crystal  symmetry  theory  ΔH$_{mix}$ relative to ZrNAt (Pmmn) and ZrNI (Pmmn) [meV atom⁻¹]
Zr$_{4}$N$_{4}$At$_{3}$I  Fmm2  r²SCAN+D3(BJ)  -0.148